Lu8O8H7F (space group R3m), at p = 5 GPa / PBEsol / computed min. direct gap: 2.856 eV